First-principles data

CSe₂ (#136), starting from the P41212 structure by rVV10 → energy relative to the Pbcn structure 7.61 meV/atom
KAgC₂ (potassium silver carbide) (#131) by DFT-LDA → volume 22.3 Å³/atom
La3PbN2 (I4/mmm) by M06-SX → theoretical band gap 0.00 eV
BaSr₂CaS₄ (barium strontium calcium sulfide) (#65), under biaxial strain of -2% in the (001) plane by PBE0 → theoretical smallest direct gap 3.876 eV
NaK₃ZrSe₂S₂ (#35) by r2SCAN meta-GGA → volume 52.6 Å³/atom
Zn-Y-Pd compound ZnY₂Pd₃ (#123), under biaxial strain of +2% in the (001) plane, other dimensions fixed by LAK (remark: doubtful: the k-mesh, or the interpolation on it, may be too coarse) → density of states within about 0.2 eV of the Fermi level 0.470 states/eV per atom
CrMoP₂ (chromium molybdenum phosphide) (#187), P6̄m2 configuration, 19% heteroatomic pairs by rev-vdW-DF2 (remark: doubtful: it includes the strain energy of another functional's geometry) → formation energy -0.58 eV/atom
NbW₃S₇Se (#156), pressure: 1 GPa by optB88-vdW → density of states within about 0.4 eV of the Fermi level 0.217 states/eV per atom
KCu₄S₃ (potassium copper sulfide) (#123), under biaxial strain of +1% in the (001) plane by DFT-LDA → density of states within about 0.2 eV of the Fermi level 0.496 states/eV per atom
Zr₂B₃ (zirconium boride) (#63) by DFT-LDA → density of states within about 0.2 eV of the Fermi level 0.398 states/eV per atom
Ta-Mo-Rh compound TaMoRh₂ (#123), pressure: 7.5 GPa by r2SCAN meta-GGA → volume 14.7 Å³/atom
Rb₂K₂Zn₂SiGe (#8), Cm configuration, 67% heteroatomic pairs by r2SCAN meta-GGA → electron effective mass 0.86 m_e
Hf4Ag3AuCu16 (P-43m), at 3 GPa by TM → density of states within about 0.4 eV of the Fermi level 0.438 states/eV per atom
SrBi₂O₆ (strontium bismuth oxide) (#162), +3% uniaxial strain parallel to [112̄0] by r2SCAN meta-GGA (remark: doubtful: two programs disagree under PBEsol) → extinction coefficient at 589 nm 0.113
TiGe2O6 (P-31m) by MACE-MPA-0 (machine-learned potential) (remark: without LO-TO splitting) → highest zone-center phonon 706 cm-1
Ti₂ZrSe₅Te (#156), under biaxial strain of -1.5% in the (0001) plane by HSE06 hybrid DFT → theoretical band gap 0.00 eV